First-principles data

reaction Ru(cod)(CO)* → Ru(cod)* + CO* on Ru(0001), cod: 1,5-cyclooctadiene by harmonic transition-state theory on optB88-vdW//rev-vdW-DF2 (remark: the same calculation in rev-vdW-DF2 missed its lab check on barriers; an earlier saddle may be higher) -> log10 of the forward rate constant in s⁻¹ (200 °C) 10.2, log10 of the forward rate constant in s⁻¹ (300 °C) 10.6, log10 of the forward rate constant in s⁻¹ (400 °C) 10.9, log10 of the backward rate constant in s⁻¹ (300 °C, per site at unit coverages) 10.5
elementary step SiH₄* → SiH₃* + H* on the Si termination of tetragonal MoSi₂(112) at 14.5 nm⁻² F precoverage, surface cell area 1.24 nm² by harmonic transition-state theory on RPBE//rev-vdW-DF2 (remark: the surface itself rearranges; the layer has a lower arrangement that the search missed; the barrier may be too high, as the path starts above the reactants' lowest state; the saddle has no imaginary mode on a rigid slab; the layer rearranges into a higher form than its reference, and a lower one may exist; may include a further rebuilding of the surface; the reactant is unbound in this method, so this means little) -> log10 of the forward rate constant in s⁻¹ (200 °C) -8.1, log10 of the forward rate constant in s⁻¹ (300 °C) -4.8, log10 of the forward rate constant in s⁻¹ (400 °C) -2.5
bond scission of adsorbed SiH₃N(CH₃)₂ that gives SiH₂N(CH₃)₂* and H* on molybdenum (111) by harmonic transition-state theory on RPBE//rev-vdW-DF2 (remark: it probably has a faster way to split) -> log10 of the forward rate constant in s⁻¹ (200 °C) 12.9, log10 of the forward rate constant in s⁻¹ (300 °C) 12.9, log10 of the forward rate constant in s⁻¹ (400 °C) 12.9, log10 of the backward rate constant in s⁻¹ (300 °C, per site at unit coverages) -0.1, log10 of the reaction probability per collision from the gas (300 °C) 0.0
surface reaction Ti(NH)I(ads) → Ti(HI)N(ads) on TiN(100) with N/Ti termination by harmonic transition-state theory on optB88-vdW//rev-vdW-DF2 (remark: the same calculation in rev-vdW-DF2 missed its lab check on barriers) -> log10 of the forward rate constant in s⁻¹ (200 °C) -17.9, log10 of the forward rate constant in s⁻¹ (300 °C) -12.4, log10 of the forward rate constant in s⁻¹ (400 °C) -8.6, log10 of the backward rate constant in s⁻¹ (300 °C) 10.5
the reaction Ir(EtCp)(CO)2* → Ir(cyclo[C(CHCH3)CHCHCHCH])(CO)2* + H* on Ir(111) by harmonic transition-state theory on optB88-vdW//rev-vdW-DF2 (remark: the same calculation in rev-vdW-DF2 missed its lab check on barriers) -> log10 of the forward rate constant in s⁻¹ (200 °C) 8.5, log10 of the forward rate constant in s⁻¹ (300 °C) 9.3, log10 of the forward rate constant in s⁻¹ (400 °C) 9.9, log10 of the backward rate constant in s⁻¹ (300 °C, per site at unit coverages) 4.2, log10 of the reaction probability per collision from the gas (300 °C) 0.0
step Si₃H₈* + F* → SiH₃SiH₂SiH₂* + HF* on the Ru/Si-terminated (110) facet of RuSi in the CsCl structure by harmonic transition-state theory on rev-vdW-DF2 (remark: this method missed its lab check on barriers; an adsorbate has partly split; a lower minimum lies just before the saddle) -> log10 of the forward rate constant in s⁻¹ (200 °C, per site at unit coverages) -0.8, log10 of the forward rate constant in s⁻¹ (300 °C, per site at unit coverages) 1.6, log10 of the forward rate constant in s⁻¹ (400 °C, per site at unit coverages) 3.3
Langmuir–Hinshelwood step cyclo[C(CHCH₂)CHCHCHCH](a) + O(a) → cyclo[C(CHCH)CHCHCHCH](a) + OH(a) over Ni(111) by harmonic transition-state theory on RPBE//rev-vdW-DF2 -> log10 of the forward rate constant in s⁻¹ (200 °C, per site at unit coverages) 0.8, log10 of the forward rate constant in s⁻¹ (300 °C, per site at unit coverages) 3.0, log10 of the forward rate constant in s⁻¹ (400 °C, per site at unit coverages) 4.5, log10 of the backward rate constant in s⁻¹ (300 °C, per site at unit coverages) 5.1
CH₂CH* → CH₂* + CH* on the N-terminated ε-TaN(101̄1) surface by harmonic transition-state theory on optB88-vdW//rev-vdW-DF2 (remark: the same calculation in rev-vdW-DF2 missed its lab check on barriers) -> log10 of the forward rate constant in s⁻¹ (200 °C) 2.9, log10 of the forward rate constant in s⁻¹ (300 °C) 4.8, log10 of the forward rate constant in s⁻¹ (400 °C) 6.1, log10 of the backward rate constant in s⁻¹ (300 °C, per site at unit coverages) -2.0
reaction Rh(Me-amd)(CO)* → Rh(CO)* + Me-amd* on Al/Rh-terminated RhAl(110), Me-amd: N,N'-dimethylacetamidinate by harmonic transition-state theory on optB88-vdW//rev-vdW-DF2 (remark: the same calculation in rev-vdW-DF2 missed its lab check on barriers) -> log10 of the forward rate constant in s⁻¹ (200 °C) 11.2, log10 of the forward rate constant in s⁻¹ (300 °C) 11.6, log10 of the forward rate constant in s⁻¹ (400 °C) 11.9, log10 of the backward rate constant in s⁻¹ (300 °C, per site at unit coverages) 12.8
bond scission of adsorbed CH₂CC that gives CHCC* and H* on tungsten (110) by harmonic transition-state theory on RPBE//rev-vdW-DF2 -> log10 of the forward rate constant in s⁻¹ (200 °C) 4.5, log10 of the forward rate constant in s⁻¹ (300 °C) 6.0, log10 of the forward rate constant in s⁻¹ (400 °C) 7.1, log10 of the backward rate constant in s⁻¹ (300 °C, per site at unit coverages) 3.8
NH₂(ads) → NH(ads) + H(ads) on IrAl(110) with mixed Al/Ir termination by harmonic transition-state theory on r²SCAN+rVV10//rev-vdW-DF2 (remark: the same calculation in rev-vdW-DF2 missed its lab check on barriers) -> log10 of the forward rate constant in s⁻¹ (200 °C) 4.2, log10 of the forward rate constant in s⁻¹ (300 °C) 5.8, log10 of the forward rate constant in s⁻¹ (400 °C) 6.9, log10 of the backward rate constant in s⁻¹ (300 °C, per site at unit coverages) 1.7
C6* (chain) → CCCCC* + C* on Al-terminated Al₃Ta(110), chain-C6: a chain of bare carbon atoms by harmonic transition-state theory on optB88-vdW//rev-vdW-DF2 (remark: the same calculation in rev-vdW-DF2 missed its lab check on barriers) -> log10 of the forward rate constant in s⁻¹ (200 °C) -0.6, log10 of the forward rate constant in s⁻¹ (300 °C) 1.6, log10 of the forward rate constant in s⁻¹ (400 °C) 3.2, log10 of the backward rate constant in s⁻¹ (300 °C, per site at unit coverages) 8.1
reaction Ta(Cp)* → Ta(cyclo[CCHCHCHCH])* + H* on Si-terminated TaSi2(10-12) by harmonic transition-state theory on r²SCAN+rVV10//rev-vdW-DF2 (remark: the same calculation in rev-vdW-DF2 missed its lab check on barriers) -> log10 of the forward rate constant in s⁻¹ (200 °C) -5.5, log10 of the forward rate constant in s⁻¹ (300 °C) -2.3, log10 of the forward rate constant in s⁻¹ (400 °C) -0.1, log10 of the backward rate constant in s⁻¹ (300 °C, per site at unit coverages) -0.7
reaction Al(CH3CH(CH2)CH3)2* → Al(CH3CH(CH2)CH3)* + CH3CH(CH2)CH3* on Al-terminated θ-CuAl2(001) by harmonic transition-state theory on RPBE//rev-vdW-DF2 -> log10 of the forward rate constant in s⁻¹ (200 °C) 10.3, log10 of the forward rate constant in s⁻¹ (300 °C) 10.6, log10 of the forward rate constant in s⁻¹ (400 °C) 10.9, log10 of the backward rate constant in s⁻¹ (300 °C, per site at unit coverages) 8.2
splitting of chemisorbed CHNH into adsorbed CNH and a hydrogen adatom on Al-terminated Al₃Ti(110) by harmonic transition-state theory on r²SCAN+rVV10//rev-vdW-DF2 (remark: the same calculation in rev-vdW-DF2 missed its lab check on barriers) -> log10 of the forward rate constant in s⁻¹ (200 °C) 4.0, log10 of the forward rate constant in s⁻¹ (300 °C) 5.7, log10 of the forward rate constant in s⁻¹ (400 °C) 6.9, log10 of the backward rate constant in s⁻¹ (300 °C, per site at unit coverages) 9.1
WI₃(ads) → WI₂(ads) + I(ads) on Si-terminated tetragonal WSi₂(112) by harmonic transition-state theory on optB88-vdW//rev-vdW-DF2 (remark: the same calculation in rev-vdW-DF2 missed its lab check on barriers) -> log10 of the forward rate constant in s⁻¹ (200 °C) 11.8, log10 of the forward rate constant in s⁻¹ (300 °C) 11.9, log10 of the forward rate constant in s⁻¹ (400 °C) 11.9, log10 of the backward rate constant in s⁻¹ (300 °C, per site at unit coverages) 10.1
the reaction SiIN(C(CH3)(NCH(CH3)2))(CH(CH3)2)* → SiN(C(CH3)(NCH(CH3)2))(CH(CH3)2)* + I* on Si-terminated NiSi2(111) by harmonic transition-state theory on RPBE//rev-vdW-DF2 -> log10 of the forward rate constant in s⁻¹ (200 °C) 9.9, log10 of the forward rate constant in s⁻¹ (300 °C) 10.4, log10 of the forward rate constant in s⁻¹ (400 °C) 10.8, log10 of the backward rate constant in s⁻¹ (300 °C, per site at unit coverages) 6.3
CH₃OH(a) → CH₃(a) + OH(a) at the Si-terminated NbSi₂(101̄2) surface by harmonic transition-state theory on rev-vdW-DF2 (remark: this method missed its lab check on barriers; a structure isn't fully relaxed; a lower path, on which other bonds change too, may exist) -> log10 of the forward rate constant in s⁻¹ (200 °C) 5.3, log10 of the forward rate constant in s⁻¹ (300 °C) 6.8, log10 of the forward rate constant in s⁻¹ (400 °C) 7.9, log10 of the backward rate constant in s⁻¹ (300 °C, per site at unit coverages) -9.7, log10 of the reaction probability per collision from the gas (300 °C) -4.5
the reaction CH3CH2CH* → CH3CH2C* + H* on Co(0001) by harmonic transition-state theory on r²SCAN+rVV10//rev-vdW-DF2 (remark: the same calculation in rev-vdW-DF2 missed its lab check on barriers) -> log10 of the forward rate constant in s⁻¹ (200 °C) 11.5, log10 of the forward rate constant in s⁻¹ (300 °C) 11.8, log10 of the forward rate constant in s⁻¹ (400 °C) 12.0, log10 of the backward rate constant in s⁻¹ (300 °C, per site at unit coverages) 7.1
decomposition of adsorbed SiClN(C(CH₃)(NCH₃))(CH₃) to adsorbed N,N'-dimethylacetamidinate and adsorbed SiCl over Si-terminated CoSi₂(111), Me-amd: N,N'-dimethylacetamidinate by harmonic transition-state theory on rev-vdW-DF2 (remark: this method missed its lab check on barriers) -> log10 of the forward rate constant in s⁻¹ (200 °C) 0.8, log10 of the forward rate constant in s⁻¹ (300 °C) 2.9, log10 of the forward rate constant in s⁻¹ (400 °C) 4.3, log10 of the backward rate constant in s⁻¹ (300 °C, per site at unit coverages) 4.4
bond scission of adsorbed HCO that gives CH* and O* on rhodium (111) by harmonic transition-state theory on optB88-vdW//rev-vdW-DF2 (remark: the same calculation in rev-vdW-DF2 missed its lab check on barriers) -> log10 of the forward rate constant in s⁻¹ (200 °C) -0.9, log10 of the forward rate constant in s⁻¹ (300 °C) 1.5, log10 of the forward rate constant in s⁻¹ (400 °C) 3.2, log10 of the backward rate constant in s⁻¹ (300 °C, per site at unit coverages) -1.5
dissociation of adsorbed SiClCH₃ into adsorbed SiCH₃ and adsorbed Cl on the Si-terminated (021) surface of C49-TiSi₂ (indexed with a < c < b) by harmonic transition-state theory on optB88-vdW//rev-vdW-DF2 (remark: the same calculation in rev-vdW-DF2 missed its lab check on barriers) -> log10 of the forward rate constant in s⁻¹ (200 °C) 9.5, log10 of the forward rate constant in s⁻¹ (300 °C) 10.0, log10 of the forward rate constant in s⁻¹ (400 °C) 10.4, log10 of the backward rate constant in s⁻¹ (300 °C, per site at unit coverages) 5.4
decomposition SiFI2* → SiI2* + F* over MnP-structured RhSi (011), Si termination, axes b < a < c by harmonic transition-state theory on rev-vdW-DF2 (remark: this method missed its lab check on barriers; a lower path, on which other bonds change too, may exist) -> log10 of the forward rate constant in s⁻¹ (200 °C) 6.7, log10 of the forward rate constant in s⁻¹ (300 °C) 7.7, log10 of the forward rate constant in s⁻¹ (400 °C) 8.4, log10 of the backward rate constant in s⁻¹ (300 °C, per site at unit coverages) 3.3
CH₃NH₂(ads) → CH₂NH₂(ads) + H(ads) on NiSi(111) with mixed Ni/Si termination by harmonic transition-state theory on rev-vdW-DF2 (remark: this method missed its lab check on barriers; a much lower path may exist) -> log10 of the forward rate constant in s⁻¹ (200 °C) -3.2, log10 of the forward rate constant in s⁻¹ (300 °C) -0.3, log10 of the forward rate constant in s⁻¹ (400 °C) 1.9, log10 of the backward rate constant in s⁻¹ (300 °C, per site at unit coverages) -2.2, log10 of the reaction probability per collision from the gas (300 °C) -4.9